Calculated properties

copper indium tungsten oxide (CuInW2O8) [C2/c, #15], tungsten-on-indium antisite defect (WIn) by r2SCAN with HSE06 band edges → zero-phonon energy for electron capture at a centre of charge +2 0.97 eV, reorganisation energy λ for electron capture by a centre of charge +2 0.33 eV, average vibrational quantum for electron capture by a centre of charge +2 64 meV, vertical emission energy for radiative electron capture by the +2 state 0.63 eV, full width at half maximum of the emission band at 300 K for electron capture at charge +2 0.38 eV